Simulation summary

compound, symmetry, functional, volume [Å³ per atom]
Bi2Sb4Se6Te3, C2/m, DFT (LDA), 27.9